Li2AgAl [F-43m], (110) surface, 11.0 Å film
functional: PBEsol
density of electronic states g(E) within roughly 0.2 eV on either side of the Fermi level: 0.386 states/eV per atom

CaSb2 [P21/m, no. 11], (010) surface, 6.4 Å film
functional: WC
remark: doubtful
density of electronic states g(E) within roughly 0.2 eV on either side of the Fermi level: 0.805 states/eV per atom

Al4Ag3 [C2/m, no. 12]
functional: PBEsol
density of electronic states g(E) within roughly 0.2 eV on either side of the Fermi level: 0.304 states/eV per atom

IrTiO4 [Cmmm, no. 65]
functional: rev-vdW-DF2+U
density of electronic states g(E) within roughly 0.2 eV on either side of the Fermi level: 0.382 states/eV per atom

SnCu2Ag [P-6m2, no. 187], (11-20) surface, 8.1 Å film
functional: r²SCAN+D3(BJ)
remark: doubtful: the cells may differ in a second way, such as a distortion that only some of them made, so their differences needn't come from the stated change
density of electronic states g(E) within roughly 0.2 eV on either side of the Fermi level: 0.256 states/eV per atom

WGeSi [I4mm, no. 107], (100) surface, 4.9 Å film
functional: PBE
density of electronic states g(E) within roughly 0.2 eV on either side of the Fermi level: 0.482 states/eV per atom

Al2Cu3, film, in (001) orientation,, about 8 Å thick ({210} on the underlying cubic axes), with In for the outermost Al
functional: PBEsol
density of electronic states g(E) within roughly 0.2 eV on either side of the Fermi level: 0.424 states/eV per atom

MoW2 [P-3m1, no. 164], (10-10) surface, 11.5 Å film
functional: PBE
density of electronic states g(E) within roughly 0.2 eV on either side of the Fermi level: 0.660 states/eV per atom

Al2RhRu [P4/mmm, no. 123], (110) surface, 4.2 Å film
functional: PW91
density of electronic states g(E) within roughly 0.2 eV on either side of the Fermi level: 0.966 states/eV per atom

B2 AlCo, (110) surface, 12.1 Å film
functional: PBE
density of electronic states g(E) within roughly 0.2 eV on either side of the Fermi level: 0.537 states/eV per atom

TaAsCl [R3m, no. 160], 2D form, 3 layers
functional: r²SCAN
density of electronic states g(E) within roughly 0.2 eV on either side of the Fermi level: 0.459 states/eV per atom

InGa2AsSb2 [P3m1]
functional: PBE
density of electronic states g(E) within roughly 0.2 eV on either side of the Fermi level: 0.080 states/eV per atom